{"compound": "CsLi₂BS₃", "space_group": "Pnma", "method": "DFT (r2SCAN)", "maximum directional lattice thermal conductivity at 300 K from the Boltzmann transport equation with r2SCAN [W/m-K]": 0.67}
{"compound": "WS₂", "space_group": "R3m", "measured": "optical gap = 2.07 eV (3R)", "method": "HSE06+D3", "calculated band gap [eV]": 1.32}
{"compound": "double perovskite Sr2AlTaO6", "space_group": "Fm-3m", "method": "HSEsol", "magnetization M [μ_B/atom]": 0.00}
{"compound": "Mg₄Rh₇P₆", "space_group": "Im-3m", "method": "r2SCAN+rVV10", "bulk modulus [GPa]": 172}